Simulation summary

Task: estimate the r²SCAN result for NbIr5Al4 (P4/mmm).
Answer: volume-specific absorption cross-section σ_abs/V of a small sphere in H₂O (400–700 nm) 13 μm²/μm³ and volume-specific absorption cross-section σ_abs/V of a small sphere in H₂O (700–1350 nm) 7.1 μm²/μm³

Q: What does r²SCAN give for Ti5Si2As2 (Cmce)?
A: The volume-specific absorption cross-section σ_abs/V of a small sphere in H₂O (400–700 nm) is 15 μm²/μm³ and the volume-specific absorption cross-section σ_abs/V of a small sphere in H₂O (700–1350 nm) is 6.0 μm²/μm³.

Q: What does r²SCAN give for Sc2B3C (#25)?
A: The volume-specific absorption cross-section σ_abs/V of a small sphere in H₂O (400–700 nm) is 14 μm²/μm³ and the volume-specific absorption cross-section σ_abs/V of a small sphere in H₂O (700–1350 nm) is 12 μm²/μm³.

Task: estimate the r²SCAN result for Ti4SnN2Se (P-6m2).
Answer: volume-specific absorption cross-section σ_abs/V of a small sphere in H₂O (400–700 nm) 17 μm²/μm³ and volume-specific absorption cross-section σ_abs/V of a small sphere in H₂O (700–1350 nm) 5.7 μm²/μm³

Task: estimate the r²SCAN result for LaMg5Ag4 (#123).
Answer: volume-specific absorption cross-section σ_abs/V of a small sphere in H₂O (400–700 nm) 13 μm²/μm³ and volume-specific absorption cross-section σ_abs/V of a small sphere in H₂O (700–1350 nm) 3.2 μm²/μm³

Q: What does r2SCAN+rVV10 give for Pt3Bi4Te2 (P31m)?
A: The volume-specific absorption cross-section σ_abs/V of a small sphere in H₂O (400–700 nm) is 14 μm²/μm³ and the volume-specific absorption cross-section σ_abs/V of a small sphere in H₂O (700–1350 nm) is 4.6 μm²/μm³.

Task: estimate the r²SCAN result for Ti2CrSi6 (C222).
Answer: volume-specific absorption cross-section σ_abs/V of a small sphere in H₂O (400–700 nm) 8.4 μm²/μm³ and volume-specific absorption cross-section σ_abs/V of a small sphere in H₂O (700–1350 nm) 4.6 μm²/μm³

Q: What does r²SCAN give for Mg4RuPtGe2 (#187)?
A: The volume-specific absorption cross-section σ_abs/V of a small sphere in H₂O (400–700 nm) is 17 μm²/μm³ and the volume-specific absorption cross-section σ_abs/V of a small sphere in H₂O (700–1350 nm) is 4.7 μm²/μm³.

Task: estimate the r²SCAN result for CaCoGe3 (#107).
Answer: volume-specific absorption cross-section σ_abs/V of a small sphere in H₂O (400–700 nm) 15 μm²/μm³ and volume-specific absorption cross-section σ_abs/V of a small sphere in H₂O (700–1350 nm) 4.5 μm²/μm³

Q: What does r²SCAN give for Y2PdCu3Al4 (#115)?
A: The volume-specific absorption cross-section σ_abs/V of a small sphere in H₂O (400–700 nm) is 28 μm²/μm³ and the volume-specific absorption cross-section σ_abs/V of a small sphere in H₂O (700–1350 nm) is 4.4 μm²/μm³.

Task: estimate the r²SCAN result for Ni4CuAl3 (#123).
Answer: volume-specific absorption cross-section σ_abs/V of a small sphere in H₂O (400–700 nm) 25 μm²/μm³ and volume-specific absorption cross-section σ_abs/V of a small sphere in H₂O (700–1350 nm) 5.7 μm²/μm³

Task: estimate the r2SCAN+rVV10 result for BiTe (#164).
Answer: volume-specific absorption cross-section σ_abs/V of a small sphere in H₂O (400–700 nm) 6.4 μm²/μm³ and volume-specific absorption cross-section σ_abs/V of a small sphere in H₂O (700–1350 nm) 1.7 μm²/μm³

Task: estimate the r²SCAN result for Mg5AlSn4 (#123).
Answer: volume-specific absorption cross-section σ_abs/V of a small sphere in H₂O (400–700 nm) 8.0 μm²/μm³ and volume-specific absorption cross-section σ_abs/V of a small sphere in H₂O (700–1350 nm) 2.7 μm²/μm³

Task: estimate the r²SCAN result for Y4IrSn3 (#25).
Answer: volume-specific absorption cross-section σ_abs/V of a small sphere in H₂O (400–700 nm) 18 μm²/μm³ and volume-specific absorption cross-section σ_abs/V of a small sphere in H₂O (700–1350 nm) 6.8 μm²/μm³

Task: estimate the r²SCAN result for Hf4AlC2S (#187).
Answer: volume-specific absorption cross-section σ_abs/V of a small sphere in H₂O (400–700 nm) 16 μm²/μm³ and volume-specific absorption cross-section σ_abs/V of a small sphere in H₂O (700–1350 nm) 5.4 μm²/μm³

Task: estimate the r²SCAN result for VRuRh (#194).
Answer: volume-specific absorption cross-section σ_abs/V of a small sphere in H₂O (400–700 nm) 5.4 μm²/μm³ and volume-specific absorption cross-section σ_abs/V of a small sphere in H₂O (700–1350 nm) 1.8 μm²/μm³

Task: estimate the r²SCAN result for ScHfPt4Ga2 (P-6m2).
Answer: volume-specific absorption cross-section σ_abs/V of a small sphere in H₂O (400–700 nm) 14 μm²/μm³ and volume-specific absorption cross-section σ_abs/V of a small sphere in H₂O (700–1350 nm) 6.8 μm²/μm³

Task: estimate the r²SCAN result for Mn2FeNi (#119).
Answer: volume-specific absorption cross-section σ_abs/V of a small sphere in H₂O (400–700 nm) 9.5 μm²/μm³ and volume-specific absorption cross-section σ_abs/V of a small sphere in H₂O (700–1350 nm) 4.2 μm²/μm³

Q: What does r²SCAN give for LaRhAl11 (#12)?
A: The volume-specific absorption cross-section σ_abs/V of a small sphere in H₂O (400–700 nm) is 9.6 μm²/μm³ and the volume-specific absorption cross-section σ_abs/V of a small sphere in H₂O (700–1350 nm) is 2.2 μm²/μm³.

Task: estimate the r²SCAN result for HfMoMn4 (F-43m).
Answer: volume-specific absorption cross-section σ_abs/V of a small sphere in H₂O (400–700 nm) 11 μm²/μm³ and volume-specific absorption cross-section σ_abs/V of a small sphere in H₂O (700–1350 nm) 3.8 μm²/μm³

Task: estimate the r²SCAN result for BaNi3As2 (#12).
Answer: volume-specific absorption cross-section σ_abs/V of a small sphere in H₂O (400–700 nm) 24 μm²/μm³ and volume-specific absorption cross-section σ_abs/V of a small sphere in H₂O (700–1350 nm) 8.7 μm²/μm³

Task: estimate the r²SCAN result for AgTiS2 (P63/mmc).
Answer: volume-specific absorption cross-section σ_abs/V of a small sphere in H₂O (400–700 nm) 17 μm²/μm³ and volume-specific absorption cross-section σ_abs/V of a small sphere in H₂O (700–1350 nm) 12 μm²/μm³

Q: What does r²SCAN give for Ti4NiRh3 (#123)?
A: The volume-specific absorption cross-section σ_abs/V of a small sphere in H₂O (400–700 nm) is 11 μm²/μm³ and the volume-specific absorption cross-section σ_abs/V of a small sphere in H₂O (700–1350 nm) is 5.8 μm²/μm³.

Task: estimate the r²SCAN result for MgCuAu4Zn2 (#166).
Answer: volume-specific absorption cross-section σ_abs/V of a small sphere in H₂O (400–700 nm) 17 μm²/μm³ and volume-specific absorption cross-section σ_abs/V of a small sphere in H₂O (700–1350 nm) 1.6 μm²/μm³